Compound & Functional & Remark & Length of the breaking Al-Br bond in the transition state [Å] & Absolute value of the transition-state imaginary frequency, frozen slab [cm^-1] & Bader charge on the adsorbate in the transition state (net) [e] & ZPVE correction to the forward barrier height [eV] \\
\hline
Br atom transfer from adsorbed AlH(CH3)2Br to the Al-terminated Al3Ta(110) surface, leaving AlH(CH3)2* & rev-vdW-DF2 & the barrier may be too low, as DFT didn't follow the whole path & 3.54 & 27 & -1.22 & -0.02 \\
Br atom transfer from adsorbed AlBrCl to the Al-terminated Al3Ti(110) surface, leaving AlCl* & rev-vdW-DF2 & - & 3.15 & 52 & -0.91 & -0.01 \\